Calculated properties

Within G0W0@ωB97X-D3(BJ)//ωB97X-D3(BJ), gaseous InClBr2 (name: dibromochloroindium) (remark: not checked against measurements) is found to have a binding energy of occupied level 2 counted down from the HOMO, degenerate levels counted once of 11.5 eV, a binding energy of occupied level 3 counted down from the HOMO, degenerate levels counted once of 11.7 eV, a binding energy of occupied level 4 counted down from the HOMO, degenerate levels counted once of 12.3 eV, a binding energy of occupied level 5 counted down from the HOMO, degenerate levels counted once of 12.7 eV, a binding energy of occupied level 6 counted down from the HOMO, degenerate levels counted once of 12.8 eV and a binding energy of occupied level 7 counted down from the HOMO, degenerate levels counted once of 15.1 eV.

gaseous Ga(SMe)3 (name: tris(methanethiolato)gallium) was studied in G0W0@ωB97X-D3(BJ)//ωB97X-D3(BJ) (remark: not checked against measurements), where its binding energy of occupied level 2 counted down from the HOMO, degenerate levels counted once equals 9.9 eV, its binding energy of occupied level 3 counted down from the HOMO, degenerate levels counted once equals 10.1 eV, its binding energy of occupied level 4 counted down from the HOMO, degenerate levels counted once equals 11.9 eV, its binding energy of occupied level 5 counted down from the HOMO, degenerate levels counted once equals 12.8 eV, its binding energy of occupied level 6 counted down from the HOMO, degenerate levels counted once equals 13.6 eV and its binding energy of occupied level 7 counted down from the HOMO, degenerate levels counted once equals 15.0 eV.

gaseous GaMe2(dmp) (name: (3-dimethylaminopropyl)dimethylgallium) was studied in G0W0@ωB97X-D3(BJ)//ωB97X-D3(BJ) (remark: not checked against measurements), where its binding energy of occupied level 2 counted down from the HOMO, degenerate levels counted once equals 8.9 eV, its binding energy of occupied level 3 counted down from the HOMO, degenerate levels counted once equals 10.0 eV, its binding energy of occupied level 4 counted down from the HOMO, degenerate levels counted once equals 11.8 eV, its binding energy of occupied level 5 counted down from the HOMO, degenerate levels counted once equals 11.9 eV, its binding energy of occupied level 6 counted down from the HOMO, degenerate levels counted once equals 12.8 eV and its binding energy of occupied level 7 counted down from the HOMO, degenerate levels counted once equals 13.1 eV.

Within G0W0@ωB97X-D3(BJ)//ωB97X-D3(BJ), gaseous ZnCpCl (name: chloro(cyclopentadienyl)zinc) (remark: not checked against measurements) is found to have a binding energy of occupied level 2 counted down from the HOMO, degenerate levels counted once of 11.1 eV, a binding energy of occupied level 3 counted down from the HOMO, degenerate levels counted once of 12.2 eV, a binding energy of occupied level 4 counted down from the HOMO, degenerate levels counted once of 13.7 eV, a binding energy of occupied level 5 counted down from the HOMO, degenerate levels counted once of 14.3 eV, a binding energy of occupied level 6 counted down from the HOMO, degenerate levels counted once of 14.5 eV and a binding energy of occupied level 7 counted down from the HOMO, degenerate levels counted once of 17.1 eV.

gaseous AlMe2(OCH2CF3) (name: dimethyl(2,2,2-trifluoroethoxo)aluminium) was studied in G0W0@ωB97X-D3(BJ)//ωB97X-D3(BJ) (remark: not checked against measurements), where its binding energy of occupied level 2 counted down from the HOMO, degenerate levels counted once equals 11.4 eV, its binding energy of occupied level 3 counted down from the HOMO, degenerate levels counted once equals 11.5 eV, its binding energy of occupied level 4 counted down from the HOMO, degenerate levels counted once equals 12.7 eV, its binding energy of occupied level 5 counted down from the HOMO, degenerate levels counted once equals 14.0 eV, its binding energy of occupied level 6 counted down from the HOMO, degenerate levels counted once equals 14.2 eV and its binding energy of occupied level 7 counted down from the HOMO, degenerate levels counted once equals 14.7 eV.

gaseous Ga(allyl)Me2 (name: (allyl)dimethylgallium) was studied in G0W0@ωB97X-D3(BJ)//ωB97X-D3(BJ) (remark: not checked against measurements), where its binding energy of occupied level 2 counted down from the HOMO, degenerate levels counted once equals 9.8 eV, its binding energy of occupied level 3 counted down from the HOMO, degenerate levels counted once equals 10.8 eV, its binding energy of occupied level 4 counted down from the HOMO, degenerate levels counted once equals 12.6 eV, its binding energy of occupied level 5 counted down from the HOMO, degenerate levels counted once equals 13.1 eV, its binding energy of occupied level 6 counted down from the HOMO, degenerate levels counted once equals 13.7 eV and its binding energy of occupied level 7 counted down from the HOMO, degenerate levels counted once equals 14.0 eV.

Within G0W0@ωB97X-D3(BJ)//ωB97X-D3(BJ), gaseous AlMe2(OAc) (name: (acetato)dimethylaluminium) (remark: not checked against measurements) is found to have a binding energy of occupied level 2 counted down from the HOMO, degenerate levels counted once of 11.3 eV, a binding energy of occupied level 3 counted down from the HOMO, degenerate levels counted once of 12.1 eV, a binding energy of occupied level 4 counted down from the HOMO, degenerate levels counted once of 13.5 eV, a binding energy of occupied level 5 counted down from the HOMO, degenerate levels counted once of 13.7 eV, a binding energy of occupied level 6 counted down from the HOMO, degenerate levels counted once of 13.8 eV and a binding energy of occupied level 7 counted down from the HOMO, degenerate levels counted once of 14.6 eV.

gaseous MgH(tBu) (name: (tert-butyl)hydridomagnesium) was studied in G0W0@ωB97X-D3(BJ)//ωB97X-D3(BJ) (remark: not checked against measurements), where its binding energy of occupied level 2 counted down from the HOMO, degenerate levels counted once equals 10.6 eV, its binding energy of occupied level 3 counted down from the HOMO, degenerate levels counted once equals 11.4 eV, its binding energy of occupied level 4 counted down from the HOMO, degenerate levels counted once equals 13.0 eV, its binding energy of occupied level 5 counted down from the HOMO, degenerate levels counted once equals 13.4 eV, its binding energy of occupied level 6 counted down from the HOMO, degenerate levels counted once equals 14.8 eV and its binding energy of occupied level 7 counted down from the HOMO, degenerate levels counted once equals 15.2 eV.